DFT results

1. a-SiO2 with a surface OH coverage of 4.1 per nm², H2 adsorbed on a full inhibitor layer of ethanol (bound by EtOH + OH* → C2H5O* + H2O; 3.4 per nm²), 1.45 nm² slab cell, gas phase at 10 Pa: transition-state theory on HSE06-D3(BJ)//r²SCAN+rVV10 (remark: r2SCAN+rVV10 missed its lab check on layers' densities and losses; one patch of a glass that a learned potential made; the slab has a lower form) log10 of the equilibrium site occupancy (fraction of sites) by the intact molecule at 250 °C, neglecting reactions -6.8
2. bare W(110), isopropoxodimethylaluminium adsorbed on a full inhibitor layer of aniline (bound by aniline → C6H6N* + ½ H2; 2.0 per nm²), less one molecule per cell,, 1.48 nm² cell, gas at 10 Pa: transition-state theory on r²SCAN+rVV10 (remark: not checked against measurements; with estimated vibrations) log10 of the equilibrium site occupancy (fraction of sites) by the intact molecule at 250 °C, neglecting reactions 0.0
3. bare Ru(0001), (2,4-dimethylpentadienyl)(ethylcyclopentadienyl)ruthenium adsorbed on a full inhibitor layer of acetylacetone (enol) (bound by Hacac → C5H7O2* + ½ H2; 2.5 per nm²), 1.57 nm² cell, gas at 10 Pa: transition-state theory on r²SCAN+rVV10 (remark: not checked against measurements; with estimated vibrations) log10 of the equilibrium site occupancy (fraction of sites) by the intact molecule at 250 °C, neglecting reactions -6.4
4. a-HfO2 with a surface OH coverage of 6.7 per nm², dichlorobis(cyclopentadienyl)hafnium adsorbed on a full inhibitor layer of (dimethylamino)trimethylsilane (bound by SiMe3(NMe2) + H* → SiC3H9* + C2H7N; 2.5 per nm²), less one molecule per cell,, 1.19 nm² slab cell, gas phase at 10 Pa: transition-state theory on optB88-vdW//r²SCAN+rVV10 (remark: not checked against measurements; one patch of a glass that a learned potential made; with estimated vibrations) log10 of the equilibrium site occupancy (fraction of sites) by the intact molecule at 250 °C, neglecting reactions -2.1
5. bare Mo(110), tetrakis(dimethylamido)hafnium adsorbed on a full inhibitor layer of acetylacetone (enol) (bound by Hacac → C5H7O2* + ½ H2; 3.3 per nm²), 1.54 nm² cell, gas at 10 Pa: transition-state theory on rev-vdW-DF2//r²SCAN+rVV10 (remark: not checked against measurements; with estimated vibrations) log10 of the equilibrium site occupancy (fraction of sites) by the intact molecule at 250 °C, neglecting reactions -10.0
6. pristine (100) surface of TiN, bis(tert-butylimido)bis(dimethylamido)molybdenum adsorbed on a full inhibitor layer of butanal (bound by butanal → C4H7O* + ½ H2; 5.6 per nm²), 1.78 nm² slab cell, gas phase at 10 Pa: transition-state theory on r²SCAN+rVV10 (remark: not checked against measurements; its electronic state is in doubt; with estimated vibrations) log10 of the equilibrium site occupancy (fraction of sites) by the intact molecule at 250 °C, neglecting reactions -10.2
7. NH2/NH-terminated amorphous Si3N4 (4.3 NH2/nm², 4.3 NH/nm²), bis(ethylcyclopentadienyl)ruthenium adsorbed on a full inhibitor layer of HCOOH (bound by HCOOH + NH2* → CHO2* + NH3; 4.3 per nm²), 1.16 nm² slab cell, gas phase at 10 Pa: transition-state theory on ωB97M-V//r²SCAN+rVV10 (remark: not checked against measurements; one patch of a glass that a learned potential made; the slab has a lower form; with estimated vibrations) log10 of the equilibrium site occupancy (fraction of sites) by the intact molecule at 250 °C, neglecting reactions -3.3
8. clean (0001) facet of Co, Mo(C6H6)2 adsorbed, 0.84 nm² slab cell, gas phase at 10 Pa: transition-state theory on rev-vdW-DF2//r²SCAN+rVV10 (remark: this method missed its lab check on desorption; a structure isn't fully relaxed; crowded by its periodic images; the adsorbed molecule has a nearly broken bond) log10 of the equilibrium site occupancy (fraction of sites) by the intact molecule at 250 °C, neglecting reactions 0.0